Calculated properties

Q: What does DFT (r2SCAN) give for K migration by the vacancy mechanism in NiSi2 (Fm-3m) (on Si's site, paired with a vacancy of Si) (remark: not checked against measurements)?
A: The vacancy–solute binding energy, positive for attraction is 1.97 eV.

Q: What does PBEsol on HSE06 geometries give for germanium at the silicon position next to gallium at the silicon position (Ge_Si–Ga_Si) in α-quartz SiO2 (Q = +1, S = 1, ~C1) (remark: not a gapped ground state in this method)?
A: The N↑ − N↓ summed over all Ga atoms is -0.01 electrons, the N↑ − N↓ summed over all Ge atoms is -0.01 electrons, the N↑ − N↓ summed over all O atoms is 2.04 electrons and the N↑ − N↓ summed over all Si atoms is -0.03 electrons.